Relaxed structures from a DFT study of an ordered monolayer of the phosphonic acid C12H24F3O3P (R-PO(OH)2 → RPO3H* + ½ H2, R = 12,12,12-trifluorododecyl) on bare NiAl(110)

They can include metastable forms, forms that only their symmetry keeps from distorting, and reference structures, such as a clean host or a free molecule. Many lattices were held, and may come from another functional. Learned potentials proposed many of the starting structures, and made any amorphous part.

A slab (8 Al, 12 C, 3 F, 23 H, 8 Ni, 3 O and 1 P atoms), relaxed in rev-vdW-DF2 with the first 8 atoms held:
58
Lattice="-2.8575 4.0411 0 -2.8575 -4.0411 0 0 0 42" pbc="T T F"
Ni -2.857 -2.02 1
Al -4.286 0 1
Al -1.429 0 1
Ni -2.857 2.021 1
Al -1.429 -2.021 3.021
Ni -2.857 0 3.021
Ni 0 0 3.021
Al -1.429 2.021 3.021
Al -4.285 0.002 5.009
Al -1.431 0 5.019
Ni -2.858 -2.02 5.11
Ni -2.856 2.022 5.051
Ni -5.705 -0.001 6.888
Ni -2.87 0.012 6.89
Al -4.268 2.033 7.384
Al -1.451 2.024 7.367
O -4.151 -2.058 9.244
O -1.578 -1.971 9.29
H -3.135 3.57 9.932
P -2.875 -2.315 10.058
O -2.864 -3.818 10.588
H -2.983 -0.296 11.213
C -2.904 -1.343 11.563
H -2.14 2.295 11.957
H -1.919 -1.441 12.054
C -4.051 -1.682 12.521
H -1.022 1.364 12.971
H -4.306 0.369 13.133
C -4.188 -0.622 13.613
H -3.445 3.143 13.976
H -3.247 -0.568 14.197
C -2.504 3.179 14.561
H -2.406 2.184 15.038
H -2.697 -2.832 15.16
C -5.477 0.214 15.641
H -1.885 -0.01 16
H -4.538 0.24 16.23
C -0.945 0.016 16.587
H -0.868 -0.976 17.074
H -3.988 -1.947 17.167
C -1.046 1.103 17.656
H -3.165 0.875 18.045
H -2.959 -2.906 18.234
C -2.217 0.907 18.618
H -2.129 -0.084 19.106
H -2.435 2.981 19.203
C -2.3 1.994 19.688
H -4.193 -1.99 20.225
H -4.396 1.725 20.161
C -3.426 1.754 20.694
H -3.298 0.764 21.163
H -0.797 -0.213 21.356
C -3.472 2.827 21.784
F -2.947 -1.539 22.214
H -2.518 2.877 22.334
C -1.692 -1.465 22.806
F -4.378 1.395 23.467
F -1.764 -0.477 23.735

A slab (8 Al, 12 C, 3 F, 23 H, 8 Ni, 3 O and 1 P atoms), relaxed in rev-vdW-DF2 with the first 8 atoms held:
58
Lattice="-2.8575 4.0411 0 -2.8575 -4.0411 0 0 0 42" pbc="T T F"
Ni -2.857 -2.02 1
Al -4.286 0 1
Al -1.429 0 1
Ni -2.857 2.021 1
Al -1.429 -2.021 3.021
Ni -2.857 0 3.021
Ni 0 0 3.021
Al -1.429 2.021 3.021
Al -4.284 0 5.02
Al -1.43 0.001 5.007
Ni -2.857 -2.021 5.11
Ni -2.858 2.021 5.056
Ni -2.843 0.01 6.89
Ni -0.013 -0.002 6.888
Al -4.265 2.021 7.371
Al -1.447 2.034 7.384
O -1.569 -2.061 9.249
O -4.141 -1.969 9.288
H -2.605 3.565 9.932
P -2.848 -2.317 10.06
O -2.861 -3.82 10.591
H -2.746 -0.303 11.229
C -2.822 -1.353 11.57
H -3.589 2.271 11.962
H -3.808 -1.459 12.058
C -1.677 -1.699 12.528
H -4.711 1.347 12.977
H -1.411 0.349 13.144
C -1.532 -0.642 13.622
H -2.276 3.112 13.98
H -2.471 -0.586 14.208
C -3.215 3.152 14.568
H -3.318 2.156 15.043
H -2.999 -2.862 15.167
C -0.237 0.185 15.648
H -3.835 -0.068 16.027
H -1.179 0.225 16.23
C -4.78 -0.028 16.604
H -4.875 -1.019 17.092
H -1.708 -1.994 17.186
C -4.674 1.059 17.674
H -2.566 0.785 18.091
H -2.769 -2.932 18.239
C -3.521 0.841 18.652
H -3.638 -0.146 19.143
H -3.257 2.912 19.234
C -3.425 1.931 19.72
H -1.536 -2.026 20.246
H -1.342 1.612 20.221
C -2.317 1.663 20.74
H -2.474 0.675 21.205
H -4.92 -0.31 21.414
C -2.263 2.731 21.836
F -2.791 -1.63 22.286
H -3.22 2.792 22.379
C -4.053 -1.581 22.863
F -1.366 1.261 23.492
F -4 -0.618 23.819

A slab (8 Al, 12 C, 3 F, 23 H, 8 Ni, 3 O and 1 P atoms), relaxed in rev-vdW-DF2 with the first 8 atoms held:
58
Lattice="-2.8575 4.0411 0 -2.8575 -4.0411 0 0 0 42" pbc="T T F"
Ni -2.857 -2.02 1
Al -4.286 0 1
Al -1.429 0 1
Ni -2.857 2.021 1
Al -1.429 -2.021 3.021
Ni -2.857 0 3.021
Ni 0 0 3.021
Al -1.429 2.021 3.021
Al -4.288 0.002 5.019
Al -1.427 0.002 5.009
Ni -2.858 -2.019 5.054
Ni -2.858 2.021 5.113
Ni -2.867 -4.027 6.89
Ni -2.848 0.001 6.888
Al -4.265 -2.006 7.384
Al -1.449 -2.013 7.367
O -4.143 1.996 9.245
O -1.57 2.065 9.291
H -3.103 -0.468 9.933
P -2.868 1.733 10.06
O -2.869 0.232 10.597
H -2.972 3.754 11.213
C -2.898 2.707 11.563
H -2.136 -1.73 11.948
H -1.915 2.606 12.058
C -1.193 -1.669 12.517
H -3.885 1.377 12.969
H -1.436 0.384 13.122
C -1.331 -0.606 13.606
H -3.45 -0.863 13.948
H -0.395 -0.558 14.198
C -2.516 -0.831 14.544
H -2.43 -1.822 15.029
H -2.69 1.248 15.114
C -2.629 0.259 15.609
H -4.758 0.069 15.958
H -1.696 0.282 16.206
C -3.821 0.094 16.55
H -3.762 -0.888 17.059
H -3.975 2.187 17.077
C -3.909 1.208 17.592
H -3.175 -3.008 17.983
H -2.965 1.241 18.172
C -2.227 -2.981 18.557
H -2.397 -0.887 19.081
H -5.019 0.081 19.071
C -2.287 -1.862 19.596
H -1.323 -1.81 20.134
H -1.53 1.964 20.071
C -3.42 -2.043 20.606
H -3.308 -3.016 21.114
H -3.624 0.057 21.186
C -3.447 -0.927 21.652
F -2.922 2.821 22.112
H -2.49 -0.865 22.194
C -4.52 -1.127 22.692
F -1.494 1.764 23.404
F -4.581 -0.097 23.575

A slab (20 Al, 24 C, 6 F, 46 H, 20 Ni, 6 O and 2 P atoms), relaxed in rev-vdW-DF2 with the first 20 atoms held:
124
Lattice="-8.5724 8.0821 0 -2.8575 -4.0411 0 0 0 42" pbc="T T F"
Ni -2.857 -2.02 1
Al -4.286 0 1
Al -1.429 0 1
Ni -8.572 2.021 1
Ni -5.715 2.021 1
Ni -2.858 2.021 1
Al -10.001 4.041 1
Al -7.144 4.041 1
Al -4.286 4.041 1
Ni -8.572 6.062 1
Al -4.286 -2.021 3.021
Al -1.429 -2.021 3.021
Ni -5.715 0 3.021
Ni -2.857 0 3.021
Ni 0 0 3.021
Al -7.144 2.021 3.021
Al -4.286 2.021 3.021
Ni -8.572 4.041 3.021
Ni -5.715 4.041 3.021
Al -7.144 6.062 3.021
Ni -2.859 -2.019 5.035
Al -1.432 0 5.013
Ni -8.588 2.021 5.035
Ni -5.694 2.018 5.026
Al -7.135 4.036 5.019
Al -4.291 4.043 5.013
Al -4.287 -0.007 5.056
Ni -2.856 2.016 5.143
Al -10.003 4.047 5.052
Ni -8.582 6.066 5.131
Ni -5.765 -0.022 6.913
Ni -2.816 -0.024 6.922
Ni -0.049 0.019 6.917
Ni -5.701 4.032 6.922
Ni -8.528 4.057 6.905
Al -7.136 2.017 7.149
Al -7.088 6.087 7.311
Al -4.27 -2.011 7.434
Al -4.349 1.973 7.385
Al -1.446 -2.043 7.469
O -7.172 6.175 9.16
O -4.534 -1.908 9.299
O -4.247 1.956 9.287
O -9.727 5.914 9.392
H -5.497 0.49 9.986
P -2.979 2.35 10.083
H -10.932 4.442 10.079
P -8.392 6.296 10.079
O -5.904 -0.18 10.596
O -8.442 7.775 10.674
H -8.155 4.207 11.1
H -2.98 0.316 11.2
H -5.965 5.578 11.332
C -8.098 5.237 11.501
C -2.968 1.358 11.574
H -3.709 -2.335 11.836
H -3.921 1.519 12.109
C -6.721 5.5 12.135
H -8.921 5.351 12.229
C -1.748 1.591 12.469
H -6.243 3.437 12.573
H -9.596 2.436 12.652
H -1.515 -0.517 12.851
H -7.024 0.756 12.938
H -4.724 -1.506 13.03
C -6.285 4.405 13.111
C -1.511 0.425 13.43
H -10.808 4.706 13.412
C -7.778 0.656 13.742
H -7.045 4.285 13.909
C -3.039 -3.486 14.167
H -2.348 0.349 14.153
H -4.418 2.644 14.22
H -7.816 1.636 14.257
H -8.436 6.518 14.49
H -5.199 0 14.607
C -4.467 3.625 14.734
H -3.029 -2.551 14.759
H -9.136 3.681 14.97
C -8.42 7.458 15.076
C -5.973 -0.123 15.391
H -5.235 3.509 15.526
H -0.635 -0.737 15.848
H -2.667 1.851 15.844
C -9.916 3.575 15.751
H -6.022 0.849 15.919
H -6.679 5.515 16.122
H -3.404 -0.875 16.235
H -9.899 4.527 16.318
C -5.54 -1.216 16.369
H -7.401 2.702 16.595
C -9.545 2.426 16.686
C -4.178 -0.976 17.022
H -3.451 2.723 17.162
H -3.769 -3.061 17.43
C -8.193 2.635 17.368
H -7.475 6.354 17.456
H -4.185 -0.011 17.564
H -1.642 -1.78 17.926
H -8.191 3.613 17.885
H -4.938 4.601 17.853
C -3.788 -2.101 17.983
H -5.703 1.918 18.311
C -7.834 1.539 18.37
C -2.444 -1.887 18.68
H -4.576 -2.212 18.751
H -8.634 1.456 19.129
C -6.501 1.805 19.069
H -10.573 4.086 19.054
H -2.472 -0.946 19.255
H -6.019 -0.28 19.511
H -6.561 2.763 19.615
C -10.688 5.028 19.616
F -8.331 5.469 19.587
F -3.784 1.158 19.887
C -6.126 0.683 20.038
H -2.923 -3.21 20.35
C -9.422 5.232 20.404
H -6.904 0.546 20.808
C -4.834 0.937 20.764
F -9.102 4.139 21.158
F -9.497 6.301 21.251
F -4.459 -0.115 21.547
F -4.888 2.041 21.568

A slab (20 Al, 24 C, 6 F, 46 H, 20 Ni, 6 O and 2 P atoms), relaxed in rev-vdW-DF2 with the first 20 atoms held:
124
Lattice="-8.5724 8.0821 0 -2.8575 -4.0411 0 0 0 42" pbc="T T F"
Ni -2.857 -2.02 1
Al -4.286 0 1
Al -1.429 0 1
Ni -8.572 2.021 1
Ni -5.715 2.021 1
Ni -2.858 2.021 1
Al -10.001 4.041 1
Al -7.144 4.041 1
Al -4.286 4.041 1
Ni -8.572 6.062 1
Al -4.286 -2.021 3.021
Al -1.429 -2.021 3.021
Ni -5.715 0 3.021
Ni -2.857 0 3.021
Ni 0 0 3.021
Al -7.144 2.021 3.021
Al -4.286 2.021 3.021
Ni -8.572 4.041 3.021
Ni -5.715 4.041 3.021
Al -7.144 6.062 3.021
Ni -2.833 -2.009 5.033
Al -1.394 0.01 5.008
Ni -8.599 2.014 5.039
Ni -5.717 2.013 5.032
Al -9.992 4.047 5.024
Al -7.148 4.03 5.043
Al -4.312 4.038 5.005
Al -4.297 -0.007 5.07
Ni -8.561 6.058 5.123
Ni -2.864 2.015 5.152
Ni -5.836 -0.017 6.904
Ni -2.757 -0.008 6.876
Ni -8.598 4.041 6.935
Ni -5.711 4.023 6.943
Ni -11.387 4.053 6.919
Al -7.17 2.031 7.174
Al -4.229 -1.985 7.316
Al -4.359 1.954 7.359
Al -7.107 6.044 7.419
Al -9.99 6.075 7.448
O -4.458 -1.828 9.158
O -4.121 1.718 9.192
O -7.259 6.028 9.328
O -9.808 6.218 9.388
H -9.035 3.559 9.72
H -2.163 -0.393 10.008
P -2.806 1.743 9.991
P -8.543 5.704 10.127
O -8.678 4.153 10.434
O -2.487 0.323 10.627
H -6.001 -0.204 10.911
C -5.872 -1.192 11.39
H -3.755 -1.354 11.805
C -8.423 6.436 11.781
H -7.548 7.108 11.759
H -0.743 -1.004 11.886
H -3.971 2.608 11.889
H -6.84 4.074 12.208
C -4.688 -1.201 12.371
H -4.592 -0.2 12.828
H -9.173 4.738 12.901
C -8.339 5.456 12.964
H -2.337 0.844 13.055
C -7.028 4.679 13.114
H -6.18 5.387 13.202
H -2.763 -2.93 13.35
C -1.942 1.787 13.474
H -5.676 2.252 13.688
H -8.514 6.04 13.886
C -3.448 -2.534 14.126
H -2.67 2.12 14.236
H -7.96 3.104 14.26
C -7.078 3.768 14.346
H -2.994 -1.583 14.471
C -5.837 2.903 14.571
H -4.939 3.549 14.643
H -1.251 -0.364 14.979
H -10.178 3.617 14.971
H -7.257 4.386 15.249
H -4.477 0.546 15.259
C -0.666 0.524 15.29
H -6.826 1.368 15.736
C -5.946 2.036 15.83
C -10.73 4.105 15.797
H -1.236 0.98 16.122
C -4.701 1.2 16.125
H -10.122 4.987 16.079
H -3.831 1.88 16.223
H -9.049 1.975 16.619
H -6.157 2.689 16.701
H -8.645 6.351 16.714
H -3.168 -0.979 16.9
C -7.971 7.189 16.981
H -5.605 -0.406 17.275
C -4.806 0.352 17.394
C -9.488 2.576 17.439
H -8.772 3.401 17.622
C -3.486 -0.336 17.745
H -2.701 0.438 17.848
H -8.462 7.704 17.827
H -5.114 0.992 18.241
H -5.137 4.383 18.262
H -1.898 -2.507 18.494
H -7.539 4.996 18.552
C -6.751 5.76 18.699
H -4.317 -1.935 18.96
C -3.532 -1.161 19.032
C -5.442 5.067 19.075
H -7.495 1.777 19.166
C -2.177 -1.816 19.308
H -1.388 -1.053 19.376
H -7.095 6.39 19.541
F -3.924 2.644 19.793
H -3.808 -0.512 19.88
H -6.357 3.527 20.328
C -5.558 4.286 20.386
F -3.055 -3.607 20.634
C -2.119 -2.598 20.592
C -4.288 3.564 20.755
F -9.468 4.871 20.751
F -6.083 0.382 20.885
H -5.806 4.958 21.225
F -2.325 -1.828 21.692
F -4.395 2.882 21.926

A slab (20 Al, 24 C, 6 F, 46 H, 20 Ni, 6 O and 2 P atoms), relaxed in rev-vdW-DF2 with the first 20 atoms held:
124
Lattice="2.8575 8.0821 0 -5.7149 4.0411 0 0 0 42" pbc="T T F"
Ni -2.857 2.021 1
Ni 0 2.021 1
Al -4.286 4.041 1
Al -1.429 4.041 1
Al 1.429 4.041 1
Ni -2.857 6.062 1
Ni 0 6.062 1
Al -1.429 8.082 1
Al 1.429 8.082 1
Ni -2.858 10.103 1
Ni 0 0 3.021
Al -1.429 2.021 3.021
Ni -2.857 4.041 3.021
Ni 0 4.041 3.021
Al -4.286 6.062 3.021
Al -1.429 6.062 3.021
Al 1.429 6.062 3.021
Ni -2.857 8.082 3.021
Ni 0 8.082 3.021
Al -1.429 10.103 3.021
Ni -0.029 2.035 5.029
Al -4.329 4.052 4.996
Ni -2.832 6.047 5.02
Al -4.246 8.076 5.003
Al -1.411 8.083 5.034
Al 1.412 8.088 5.03
Ni -2.867 2.033 5.088
Al -1.425 4.044 5.052
Ni 0.011 6.058 5.127
Ni -2.852 10.108 5.141
Ni -2.964 4.024 6.849
Ni -0.059 0.045 6.929
Ni 0.11 4.04 6.856
Ni -2.802 8.057 6.931
Ni 0.004 8.1 6.971
Al -4.274 6.057 7.143
Al -1.416 2.059 7.402
Al -1.449 6.049 7.365
Al 1.427 6.068 7.364
Al -1.432 10.099 7.401
O -1.205 5.307 9.058
O -1.278 2.689 9.198
O 1.56 5.836 9.246
O -1.657 10.386 9.305
H 2.22 8.531 9.753
H -3.621 3.481 9.888
P -1.526 4.054 9.887
P -3.01 10.455 10.071
O -3.029 4.151 10.366
O 2.409 7.919 10.511
H 0.467 3.947 11.194
H -2.41 8.588 11.32
C -0.594 4.141 11.425
H -0.26 6.27 11.511
C -2.772 9.588 11.625
H -1.873 5.785 12.027
H -0.971 10.763 11.983
H -0.959 3.311 12.058
C -0.805 5.507 12.097
H -3.75 9.451 12.112
C -1.777 10.294 12.569
H 2.503 7.848 12.899
H -3.865 4.849 13.182
H -1.29 9.533 13.196
H 0.126 7.669 13.38
C -2.438 11.346 13.467
C -0.394 5.594 13.571
H 0.64 5.225 13.719
H -1.547 7.383 13.872
C -4.307 4.286 14.027
C -0.506 7.044 14.042
H -1.045 4.936 14.181
H -2.959 10.836 14.302
H -0.132 1.678 14.522
H -3.467 3.766 14.53
H -3.722 6.993 14.675
C -4.966 5.253 15.008
H 0.404 9.387 15.055
C -4.04 6.354 15.523
C -0.127 7.342 15.492
H -1.264 9.177 15.601
H 0.904 6.991 15.693
C -0.225 8.842 15.786
H -5.362 4.68 15.871
H -3.115 5.897 15.928
H 0.09 3.619 16.21
H -0.788 6.78 16.181
H -3.542 9.034 16.314
C 1.026 3.177 16.605
H -2.211 3.222 16.656
C -3.785 8.33 17.135
H -3.862 2.985 17.245
C 0.187 9.26 17.196
H 0.724 2.526 17.449
C -2.81 2.686 17.419
H 1.235 8.958 17.381
H -2.822 7.895 17.464
H -0.429 8.72 17.941
H 0.35 5.509 17.971
H 2.43 6.892 18.102
C 1.303 5.052 18.301
H -1.97 5.2 18.276
C -2.375 3.139 18.812
H -3.607 4.921 18.9
C -3.505 10.179 18.88
H -1.317 2.864 18.972
C -2.549 4.642 19.035
H 1.046 4.331 19.099
H -2.541 9.734 19.181
H -2.952 2.588 19.578
F -0.132 0.798 19.762
F -1.784 7.344 19.802
H 0.598 7.278 19.804
C 1.559 6.82 20.085
C -2.083 5.049 20.435
H -1.002 4.863 20.557
C 2.396 7.913 20.688
C -2.324 6.498 20.756
F -3.657 6.812 20.817
H 1.361 6.092 20.889
H -2.606 4.462 21.207
F -2.129 11.491 21.193
F 1.756 8.553 21.707
F -1.774 6.867 21.948

A slab (20 Al, 24 C, 6 F, 46 H, 20 Ni, 6 O and 2 P atoms), relaxed in rev-vdW-DF2 with the first 20 atoms held:
124
Lattice="-8.5724 8.0821 0 -2.8575 -4.0411 0 0 0 42" pbc="T T F"
Ni -2.857 -2.02 1
Al -4.286 0 1
Al -1.429 0 1
Ni -8.572 2.021 1
Ni -5.715 2.021 1
Ni -2.858 2.021 1
Al -10.001 4.041 1
Al -7.144 4.041 1
Al -4.286 4.041 1
Ni -8.572 6.062 1
Al -4.286 -2.021 3.021
Al -1.429 -2.021 3.021
Ni -5.715 0 3.021
Ni -2.857 0 3.021
Ni 0 0 3.021
Al -7.144 2.021 3.021
Al -4.286 2.021 3.021
Ni -8.572 4.041 3.021
Ni -5.715 4.041 3.021
Al -7.144 6.062 3.021
Al -4.29 -0.001 4.956
Al -9.95 4.04 4.978
Al -7.186 4.038 4.985
Ni -2.844 -2.012 5.142
Al -1.427 0.02 5.105
Ni -8.557 1.993 5.058
Ni -5.735 2.01 5.135
Ni -2.86 2.02 5.102
Al -4.295 4.017 5.108
Ni -8.582 6.087 5.053
Ni -5.55 -0.012 6.909
Ni -3.039 0.02 6.905
Ni -5.925 3.972 6.894
Ni -11.215 4.088 6.87
Ni -8.572 4.026 6.996
Al -7.142 6.045 7.141
Al -7.214 1.915 7.348
Al -9.931 6.142 7.292
Al -4.281 -2.101 7.39
Al -4.298 2.103 7.406
O -1.431 -1.307 9.035
O -7.186 1.331 9.122
O -4.215 -2.75 9.157
O -4.338 2.763 9.168
H -10.288 3.934 9.185
H -6.816 4.027 9.62
P -0.952 -0.055 9.797
P -4.659 4.083 9.897
O -10.809 3.917 10.048
O -6.181 4.099 10.382
H -5.528 0.126 11.091
H -2.736 0.083 11.262
H -1.74 -2.306 11.433
C -1.667 -0.141 11.436
C -6.582 0.077 11.426
H -3.953 1.989 11.709
H -6.803 1.03 11.939
H -1.251 0.69 12.031
H -7.916 6.4 11.993
C -1.505 -1.496 12.143
C -3.945 2.901 12.332
H -8.736 4.179 12.711
H -4.94 2.965 12.809
C -8.702 6.341 12.766
H -2.268 -1.55 12.943
H -4.725 -1.276 12.876
C -5.707 -1.275 13.391
C -8.63 4.983 13.465
H -8.48 7.146 13.496
H -3.133 0.632 13.564
H -6.47 4.875 13.587
H -5.699 -0.383 14.048
C -2.971 1.496 14.234
H -7.269 2.611 14.242
H -9.496 4.875 14.151
C -7.343 4.778 14.263
H -3.691 -2.773 14.472
H -3.875 1.552 14.867
C -7.29 3.432 14.987
H -7.245 5.593 15.007
H -1.897 -0.929 15.068
C -1.743 1.227 15.104
H -5.157 3.455 15.38
H -8.228 3.29 15.561
H -4.482 -2.002 15.848
C -1.787 -0.123 15.818
H -5.992 1.132 15.91
C -6.101 3.296 15.938
H -11.072 3.717 16.054
H -2.694 -0.178 16.45
H -9.164 5.519 16.598
C -0.555 -0.398 16.679
C -6.051 1.948 16.658
H -6.143 4.109 16.689
H -3.93 1.988 17.11
H -7.002 1.788 17.202
H -0.461 0.394 17.446
C -9.172 6.319 17.364
H -4.744 -0.337 17.621
C -4.888 1.826 17.642
H -7.056 6.167 17.818
H -1.559 -1.868 17.902
H -8.118 3.933 18.34
C -8.026 6.099 18.35
C -4.852 0.477 18.362
H -4.958 2.635 18.392
H -5.812 0.311 18.88
H -2.729 0.532 18.881
C -8.12 4.757 19.077
H -8.026 6.917 19.095
F -3.561 -1.981 19.311
C -3.708 0.411 19.375
H -5.995 4.588 19.54
H -9.082 4.701 19.616
F -7.053 2.18 19.984
C -3.661 -0.88 20.144
H -3.796 1.219 20.12
C -6.965 4.569 20.062
C -7.025 3.277 20.826
H -6.944 5.381 20.806
F -4.78 -1.083 20.903
F -2.587 -0.941 20.983
F -5.943 3.104 21.638
F -8.14 3.18 21.613

A slab (12 Al, 12 C, 3 F, 23 H, 12 Ni, 3 O and 1 P atoms), relaxed in rev-vdW-DF2 with the first 12 atoms held:
66
Lattice="-5.7149 4.0411 0 -2.8575 -4.0411 0 0 0 42" pbc="T T F"
Ni -2.857 -2.02 1
Al -7.144 0 1
Al -4.286 0 1
Al -1.429 0 1
Ni -5.715 2.021 1
Ni -2.857 2.021 1
Al -4.286 -2.021 3.021
Al -1.429 -2.021 3.021
Ni -5.715 0 3.021
Ni -2.857 0 3.021
Ni 0 0 3.021
Al -4.286 2.021 3.021
Ni -5.702 -2.016 5.044
Al -7.137 -0.003 5.02
Al -4.292 0.004 5.025
Al -1.428 0.001 5.048
Ni -5.728 2.018 5.032
Ni -2.855 -2.02 5.144
Ni -8.534 0.011 6.913
Ni -5.723 0.006 6.934
Ni -2.888 -0.003 6.914
Al -4.292 2.023 7.178
Al -4.336 -2.03 7.392
Al -7.092 2.047 7.419
O -4.144 -2.116 9.249
O -1.581 -1.904 9.319
H -0.377 -0.491 9.943
P -2.867 -2.345 10.07
O -2.781 -3.867 10.528
H -2.804 0.552 10.703
H -4.46 0.02 10.99
C -3.445 0.017 11.426
C -2.968 -1.429 11.606
H -6.162 -1.282 11.974
H -1.969 -1.461 12.077
H -3.655 -1.983 12.27
H -4.95 2.22 12.275
C -3.926 2.191 12.693
C -3.445 0.746 12.77
H -2.422 0.718 13.199
H -6.593 0.862 13.331
H -4.08 0.189 13.487
H -8.256 0.327 13.599
C -7.235 0.286 14.026
C -6.764 -1.166 14.058
H -5.739 -1.208 14.479
H -1.341 -1.041 14.744
H -4.541 2.303 14.764
H -3.007 -1.591 14.969
C -1.99 -1.648 15.406
C -7.225 0.943 15.405
H -6.204 0.897 15.828
H -7.856 0.351 16.095
H -1.813 1.042 16.231
H -3.487 0.48 16.376
C -2.005 -1.039 16.807
C -2.487 0.41 16.837
H -0.993 -1.104 17.246
H -2.659 -1.651 17.457
F -5.288 -0.799 17.61
F -4.425 2.383 17.936
C -2.545 0.944 18.27
C -5.982 -1.713 18.369
H -1.54 0.976 18.723
H -3.172 0.295 18.903
F -5.974 -1.235 19.651

A slab (12 Al, 12 C, 3 F, 23 H, 12 Ni, 3 O and 1 P atoms), relaxed in rev-vdW-DF2 with the first 12 atoms held:
66
Lattice="-5.7149 4.0411 0 -2.8575 -4.0411 0 0 0 42" pbc="T T F"
Ni -2.857 -2.02 1
Al -7.144 0 1
Al -4.286 0 1
Al -1.429 0 1
Ni -5.715 2.021 1
Ni -2.857 2.021 1
Al -4.286 -2.021 3.021
Al -1.429 -2.021 3.021
Ni -5.715 0 3.021
Ni -2.857 0 3.021
Ni 0 0 3.021
Al -4.286 2.021 3.021
Ni -5.702 -2.016 5.043
Al -7.137 -0.003 5.021
Al -4.291 0.003 5.025
Al -1.429 0.001 5.048
Ni -5.728 2.017 5.033
Ni -2.857 -2.021 5.145
Ni -8.539 0.01 6.912
Ni -5.717 0.002 6.934
Ni -2.888 -0.005 6.916
Al -4.29 2.022 7.178
Al -4.336 -2.032 7.414
Al -7.092 2.043 7.414
O -4.134 -2.119 9.274
O -1.57 -1.914 9.31
H -0.359 -0.499 9.926
P -2.846 -2.355 10.077
O -2.762 -3.883 10.52
H -3.21 0.507 10.696
H -4.687 -0.29 11.245
C -3.632 -0.103 11.516
C -2.902 -1.449 11.628
H -1.861 -1.314 11.972
H -4.443 2.476 12.024
H -3.411 -2.091 12.367
C -3.561 0.669 12.836
H -5.583 1.407 12.855
C -4.556 1.823 12.909
H -2.531 1.046 12.99
H -2.787 -3.814 13.445
H -3.753 -0.024 13.679
H -6.301 -0.846 14.161
C -4.414 2.659 14.182
C -5.549 3.665 14.367
H -0.791 -0.926 14.471
H -3.814 -1.901 14.912
H -4.373 1.992 15.066
H -7.291 1.135 15.442
C -2.503 -3.497 15.572
C -3.68 -2.549 15.8
H -1.758 0.902 15.884
H -4.758 -0.03 16.374
H -8.063 -0.066 16.48
C -3.517 -1.677 17.044
H -2.567 -1.113 16.975
C -4.675 -0.701 17.248
H -5.63 -1.254 17.304
F -5.806 1.97 17.724
H -3.414 -2.326 17.934
C -4.492 0.134 18.518
H -3.567 0.733 18.465
C -5.626 1.092 18.77
F -6.823 0.447 18.943
H -4.414 -0.512 19.408
F -5.423 1.852 19.885

A slab (12 Al, 12 C, 3 F, 23 H, 12 Ni, 3 O and 1 P atoms), relaxed in rev-vdW-DF2 with the first 12 atoms held:
66
Lattice="-5.7149 4.0411 0 -2.8575 -4.0411 0 0 0 42" pbc="T T F"
Ni -2.857 -2.02 1
Al -7.144 0 1
Al -4.286 0 1
Al -1.429 0 1
Ni -5.715 2.021 1
Ni -2.857 2.021 1
Al -4.286 -2.021 3.021
Al -1.429 -2.021 3.021
Ni -5.715 0 3.021
Ni -2.857 0 3.021
Ni 0 0 3.021
Al -4.286 2.021 3.021
Ni -2.872 -2.024 5.04
Al -7.152 0.004 5.022
Al -4.283 -0.001 5.044
Al -1.425 -0.004 5.025
Ni -5.701 2.024 5.042
Ni -5.714 -2.02 5.138
Ni -5.74 -0.007 6.908
Ni -2.832 0.004 6.917
Ni -0.006 0.003 6.934
Al -1.43 -2.024 7.175
Al -4.238 -2.008 7.427
Al -4.336 2.005 7.386
O -4.455 -1.945 9.295
O -4.169 1.947 9.282
H -5.327 0.525 9.874
P -5.755 -1.652 10.057
O -5.821 -0.113 10.456
H -2.896 0.461 11.419
H -2.923 -2.468 11.534
C -2.953 1.543 11.639
H -3.971 1.736 12.026
C -3.372 -2.71 12.515
H -0.622 0.228 12.536
H -4.655 -0.965 12.64
C -4.752 -2.064 12.661
H -6.271 1.143 12.828
H -2.257 -1.175 13.559
H -5.137 -2.305 13.668
C -2.457 -2.26 13.657
C -6.846 1.031 13.767
H -7.049 -0.055 13.866
H -4.113 0.731 14.281
H -3.005 -2.37 14.614
H -5.755 2.572 14.824
C -6.014 1.503 14.961
C -4.738 0.696 15.194
H -5 -0.37 15.336
H -2.005 0.557 15.591
H -6.635 1.464 15.878
H -3.715 2.262 16.29
C -3.915 1.177 16.39
C -2.587 0.432 16.526
H -2.778 -0.654 16.617
H -2.668 -3.53 16.779
H -4.504 1.058 17.32
H -4.482 -2.046 17.681
C -0.363 0.233 17.694
C -1.741 0.897 17.712
H -6.17 3.177 17.703
F -6.8 0.07 18.735
H -2.258 0.661 18.658
C -8.062 0.603 18.863
F -2.177 -2.077 18.976
F -2.844 -3.87 20.052
